Task: estimate the r²SCAN+rVV10 result for a short-circuited VN(111)/Hf0.5Zr0.5O2(111)/VN(111) capacitor with a ferroelectric Pca2_1 film and N-terminated electrodes (6 cation planes thick, ordered alloy, rock-salt VN strained to fit the film, abrupt single-domain model, polarization counted from cubic fluorite, at the interface that the polarization points away from) (remark: not checked against measurements; the electrode is strained by up to 6.9%; an electrode reconstructed).
Answer: density of atomic contacts across the interface between film-side O and electrode-side V 4.4 per nm², shortest distance from a film oxygen atom to an electrode vanadium atom 1.93 angstrom, average O(film)–V(electrode) bond length 1.96 angstrom, density of atomic contacts across the interface between film-side Hf and electrode-side V 4.4 per nm², shortest distance from a film hafnium atom to an electrode vanadium atom 2.98 angstrom and average Hf(film)–V(electrode) bond length 3.34 angstrom

Q: What does r²SCAN+rVV10 give for one Al atom on free-standing monolayer 1H-MoTe2 with O in place of one Te of the upper face (where it lands from above) (remark: this method missed its lab check)?
A: The vertical displacement from the sheet midplane, upward positive is 2.85 angstrom.

Task: estimate the DFT (r2SCAN) result for an O atom (bonded to 1 In and 2 Ga at 1.82 to 2.30 Å) in amorphous oxide with a metal composition of In:Ga:Zn = 2:2:1 (defect-free, quenched sample 1) (remark: such values missed their lab check; a learned potential made the glass).
Answer: nuclear quadrupole coupling constant C_Q of ¹⁷O 5.05 MHz and electric-field-gradient (EFG) asymmetry η 0.25

Q: What does vdW-DF2 give for hexafluoroacetylacetone (enol) adsorbed on bare Ru(0001) (coverage 0.99 per nm², intact) (remark: the same calculation in r2SCAN+rVV10 missed its lab check)?
A: The E_ads (negative for stable adsorption) is -1.12 eV.

Task: estimate the PBEsol on rescaled r²SCAN geometries (VASP) result for P substituting for Ge at the (111) coherent twin boundary in germanium (Fd-3m, #227) (charge 0, with its carrier, as in a heavily doped crystal) (remark: not checked against measurements).
Answer: E_seg at the site nearest the fault plane, negative for binding -0.029 eV and segregation energy at the lowest-energy site near the fault (negative = bound) -0.029 eV

Q: What does optB88-vdW//r²SCAN+rVV10 give for the reaction F* + aniline → NHPh* + HF on F/TiN(111) (1 ML, adsorbed at the next-layer N sites) (0.93 nm² cell) (remark: r2SCAN+rVV10 missed its lab check on barriers)?
A: The activation barrier relative to the adsorbed state is 2.48 eV and the apparent activation energy relative to the separated reactants is 1.83 eV.

Q: What does rev-vdW-DF2 give for the surface reaction NH(ads) → H(ads) + N(ads) on Rh(111)?
A: The N-H bond length in the transition state (breaking bond) is 1.46 angstrom, the ν‡ (magnitude of the imaginary frequency, fixed slab) is 1135 cm-1, the net atomic Bader charges summed over the adsorbate in the transition state is -0.55 e and the ZPE correction to the forward barrier is -0.16 eV.

Q: What does binary-encounter-Bethe (BEB) theory on Hartree-Fock orbitals with an ωB97M-V threshold give for gaseous Hf(NH2)3 (name: triamidohafnium) (remark: not checked against measurements; Hartree-Fock's electronic state may differ from DFT's)?
A: The maximum total electron ionization cross section σ_max is 12.8 Å² and the electron energy at the ionization cross section maximum is 72 eV.

Task: estimate the ωB97M-V//ωB97X-D3(BJ) result for gaseous Nb(O)Me3 (name: trimethyloxoniobium).
Answer: energy change of the cation on relaxation from the neutral geometry -0.84 eV and anion relaxation energy (E_relaxed − E_neutral geometry) -0.57 eV

Task: estimate the hybrid DFT (HSE06) result for missing oxygen atom in amorphous In-Ga-Zn oxide with In, Ga and Zn in the atomic ratio 1:4:1 (174-atom sample no. 8) (remark: a learned potential made the glass; not checked against measurements).
Answer: long-range migration enthalpy Em from the ground-state site, q = +2 1.32 eV

Q: What does rev-vdW-DF2 give for CH3C(CH2)NCHC surface species on a NiSi2(111) slab with silicon termination?
A: The sum of net atomic Bader charges over the adsorbate is -1.77 e, the work function change upon adsorption at one adsorbate per 1.15 nm² is -0.94 eV and the wavenumber of the stiffest harmonic adsorbate mode is 3043 cm-1.

Q: What does a collision-limit estimate on PBE0-D3(BJ) give for the gas-phase reaction GeH(NMe2)3 → GeH(NMe2)2 + NMe2 (remark: not checked against measurements)?
A: The log10 k∞ (s⁻¹), upper bound, 200 °C is -11.1, the log10 k∞ (s⁻¹), upper bound, 300 °C is -5.5 and the log10 k∞ (s⁻¹), upper bound, 400 °C is -1.7.